Computed values

Task: estimate the r2SCAN+rVV10 result for orthorhombic AuF (Pnma).
Answer: real relative permittivity (n² − k²) at 633 nm 6.5 and imaginary part of the relative permittivity at 633 nm 9.2

Q: What does DFT-r2SCAN give for Sc2ZrC2 (R-3m) (remark: elastically unstable)?
A: The volumetric mass density is 4.19 g/cc.